Computed values

Ti2O2N (Pmmn) by r²SCAN, for the best-conducting or the mean polarisation (remark: above a zero of ε1 at 2.03 eV that is too damped to count) → energy of the first plasmon for the polarisation of highest conductivity or averaged over polarisations 12.20 eV
Ba7LaSi16 (P-3m1, no. 164) by r²SCAN+rVV10, for the best-conducting or the mean polarisation (remark: above a zero of ε1 at 1.06 eV that is too damped to count) → energy of the first plasmon for the polarisation of highest conductivity or averaged over polarisations 11.95 eV
K20NaGe5O4 (F-43m, no. 216) by r²SCAN, for the best-conducting or the mean polarisation (remark: above a zero of ε1 at 2.15 eV that is too damped to count) → energy of the first plasmon for the polarisation of highest conductivity or averaged over polarisations 3.74 eV
Ca3Ta2N4 (P-3m1) by r²SCAN, for the best-conducting or the mean polarisation (remark: above a zero of ε1 at 2.54 eV that is too damped to count) → energy of the first plasmon for the polarisation of highest conductivity or averaged over polarisations 13.74 eV
Na4Li8Sn3Sb (R3m) by r²SCAN, for the best-conducting or the mean polarisation (remark: above a zero of ε1 at 0.96 eV that is too damped to count) → energy of the first plasmon for the polarisation of highest conductivity or averaged over polarisations 11.31 eV
K12WO6 (Im-3m, no. 229) by r²SCAN, for the best-conducting or the mean polarisation (remark: above a zero of ε1 at 0.64 eV that is too damped to count) → energy of the first plasmon for the polarisation of highest conductivity or averaged over polarisations 1.87 eV
dithorium tricarbide (I-43d, no. 220) by r²SCAN, for the best-conducting or the mean polarisation (remark: above a zero of ε1 at 0.24 eV that is too damped to count) → energy of the first plasmon for the polarisation of highest conductivity or averaged over polarisations 15.22 eV
Pd2PtCdIn2 (Pmc21, no. 26) by r²SCAN, for the best-conducting or the mean polarisation (remark: above a zero of ε1 at 2.49 eV that is too damped to count) → energy of the first plasmon for the polarisation of highest conductivity or averaged over polarisations 11.23 eV
CuSeF (P-1, no. 2), wavelength: 633, thickness: 10 by r²SCAN, for the best-conducting or the mean polarisation (remark: above a zero of ε1 at 2.18 eV that is too damped to count) → energy of the first plasmon for the polarisation of highest conductivity or averaged over polarisations 16.54 eV
AlTi4N5 (P3m1, no. 156), wavelength: 800, thickness: 10 by r²SCAN, for the best-conducting or the mean polarisation (remark: above a zero of ε1 at 2.54 eV that is too damped to count) → energy of the first plasmon for the polarisation of highest conductivity or averaged over polarisations 12.36 eV
MgPdSn (F-43m) by r²SCAN, for the best-conducting or the mean polarisation → energy of the first plasmon for the polarisation of highest conductivity or averaged over polarisations 2.72 eV
Cu3InS4 (I-42m) by r²SCAN+rVV10, for the best-conducting or the mean polarisation → energy of the first plasmon for the polarisation of highest conductivity or averaged over polarisations 1.92 eV
KTe2 (Imm2, no. 44) by r²SCAN, for the best-conducting or the mean polarisation (remark: above a zero of ε1 at 0.98 eV that is too damped to count) → energy of the first plasmon for the polarisation of highest conductivity or averaged over polarisations 4.13 eV
ordered CuSe0.75S0.25 (P63/mmc, no. 194), wavelength: 1064, thickness: 10 by r²SCAN+rVV10, for the best-conducting or the mean polarisation → energy of the first plasmon for the polarisation of highest conductivity or averaged over polarisations 1.61 eV
Ti16Co13 (I-43m, no. 217) by r²SCAN, for the best-conducting or the mean polarisation → energy of the first plasmon for the polarisation of highest conductivity or averaged over polarisations 10.83 eV
Na2Ba2O (P63/mmc, no. 194) by r²SCAN, for the best-conducting or the mean polarisation → energy of the first plasmon for the polarisation of highest conductivity or averaged over polarisations 3.95 eV
Sc2HfN3 (P-3m1) by r²SCAN, for the best-conducting or the mean polarisation → energy of the first plasmon for the polarisation of highest conductivity or averaged over polarisations 2.09 eV
CaLu3CO3 (Pmmm, no. 47) by r²SCAN, for the best-conducting or the mean polarisation → energy of the first plasmon for the polarisation of highest conductivity or averaged over polarisations 1.91 eV
CuAl6Ge2 (P-62m, no. 189) by r²SCAN, for the best-conducting or the mean polarisation → energy of the first plasmon for the polarisation of highest conductivity or averaged over polarisations 16.62 eV
Mg2Pd2GeTe (P-4m2, no. 115) by r²SCAN+rVV10, for the best-conducting or the mean polarisation → energy of the first plasmon for the polarisation of highest conductivity or averaged over polarisations 2.24 eV
Ba2LaZnTe2 (P-3m1), wavelength: 633, thickness: 10 by r²SCAN, for the best-conducting or the mean polarisation (remark: above a zero of ε1 at 1.86 eV that is too damped to count) → energy of the first plasmon for the polarisation of highest conductivity or averaged over polarisations 10.50 eV
Sc8N7 (Fm-3m, no. 225), wavelength: 555, thickness: 200 by PBEsol, for the best-conducting or the mean polarisation (remark: above a zero of ε1 at 1.14 eV that is too damped to count) → energy of the first plasmon for the polarisation of highest conductivity or averaged over polarisations 12.88 eV
Ru7IrO16 (Immm, no. 71) by r²SCAN, for the best-conducting or the mean polarisation (remark: above a zero of ε1 at 0.52 eV that is too damped to count) → energy of the first plasmon for the polarisation of highest conductivity or averaged over polarisations 10.51 eV
Mg4TlPb3 (Im-3m) by r²SCAN, for the best-conducting or the mean polarisation (remark: above a zero of ε1 at 2.40 eV that is too damped to count) → energy of the first plasmon for the polarisation of highest conductivity or averaged over polarisations 11.40 eV
CsAu4 (Fmmm, no. 69) by r²SCAN, for the best-conducting or the mean polarisation → energy of the first plasmon for the polarisation of highest conductivity or averaged over polarisations 5.02 eV
zirconium tritelluride (P21/m, no. 11) by r²SCAN+D4, for the best-conducting or the mean polarisation (remark: above a zero of ε1 at 2.37 eV that is too damped to count) → energy of the first plasmon for the polarisation of highest conductivity or averaged over polarisations 16.97 eV
Na2Nd3Te2Se3 (R3m, no. 160), wavelength: 633, thickness: 10 by r²SCAN, for the best-conducting or the mean polarisation (remark: above a zero of ε1 at 1.06 eV that is too damped to count) → energy of the first plasmon for the polarisation of highest conductivity or averaged over polarisations 14.06 eV
SrMg2Pd2 (I4/mmm, no. 139) by r²SCAN, for the best-conducting or the mean polarisation → energy of the first plasmon for the polarisation of highest conductivity or averaged over polarisations 6.59 eV
Sc3SiN2 (P63/mmc, no. 194) by r²SCAN, for the best-conducting or the mean polarisation (remark: above a zero of ε1 at 3.24 eV that is too damped to count) → energy of the first plasmon for the polarisation of highest conductivity or averaged over polarisations 13.95 eV
Sc2Ta2C3N (R-3m, no. 166) by r²SCAN, for the best-conducting or the mean polarisation (remark: above a zero of ε1 at 1.68 eV that is too damped to count) → energy of the first plasmon for the polarisation of highest conductivity or averaged over polarisations 17.24 eV
Co5Ga8 (P4/mmm, no. 123), wavelength: 555, thickness: 10 by r²SCAN, for the best-conducting or the mean polarisation (remark: above a zero of ε1 at 0.28 eV that is too damped to count) → energy of the first plasmon for the polarisation of highest conductivity or averaged over polarisations 15.48 eV
Ca4YO5 (I4/m, no. 87) by r²SCAN, for the best-conducting or the mean polarisation → energy of the first plasmon for the polarisation of highest conductivity or averaged over polarisations 2.02 eV